First-principles data

N₅NbTi₄ (I4/m, no. 87); DFT-r2SCAN; E_form: -1.82 eV/atom
HfZrBr4Cl4 (P2); PBE+D3(BJ); E_form: -1.79 eV/atom